Formula  Space group  Theory  Volume [Å³ per atom]
Cu2IO6  C2/c  r²SCAN+rVV10  10.6